First-principles data

According to r²SCAN, orthorhombic Pd-Au-Zn compound Pd5Au6Zn (No. 71) has a calculated band gap Eg of 0.00 eV.
According to r²SCAN, orthorhombic Zn2SiO5 (No. 44) has a me* along b of 0.52 m_0, an a-axis electron effective mass of 0.52 m_0 and an effective electron mass in the c direction of 0.57 m_0.
At the HSE06 level, tetragonal Cs2SeBr4Cl2 (No. 139) shows a calculated lowest direct bandgap of 2.92 eV and a calculated band-gap energy (incl. SOC) of 2.49 eV.
According to r²SCAN+U, trigonal sodium lithium tungsten chloride NaLiWCl6 (No. 163) has an electron effective mass m* of 5.90 m_0.